Computed values

| Crystal | Symmetry | Case | Method | Atomic volume [Å³/atom] |
|---|---|---|---|---|
| Be5Zr | P6/mmm | - | rSCAN | 10.4 |
| Ga5AlSb5As | P3m1 | - | LDA | 27.2 |
| Rb2PtH4 | I4/mmm | - | PBEsol | 20.2 |
| LuScAu2O6 | P2/m | +4.5% biaxial strain in the (100) plane | r2SCAN+SOC | 14.3 |
| Y2RuP | Amm2 | - | PBEsol | 20.2 |
| Mo2RuNi | Pmm2 | - | MACE-MPA-0 (machine-learned potential) | 14.0 |
| Sr2CuS3 | Immm | - | HSE12 | 23.6 |
| Cu3Ti | Fm-3m | - | LDA | 12.0 |